Computed values

r2SCAN predicts that an O atom (bonded to 3 In; 3.62 Å from the defect) at interstitial H (charge -1; as H on metal; nearest metals In at 1.9 Å, In at 2.1 Å, Ga at 3.1 Å, Ga at 3.1 Å and Zn at 3.4 Å) in InGaZnO4 in a low-density amorphous state at 5.24 g/cm³ (remark: not checked against measurements; a learned potential made the glass; usually not the lowest form at this charge; without the cell's charged background, about 0.2 eV higher per unit of positive charge; with the core hole its sign may differ) has an O 1s BE shift (initial state only) vs. mean O BE of the defect-free film of 0.09 eV and an initial-state ΔBE(O 1s) vs. the same atom without the defect of 0.05 eV.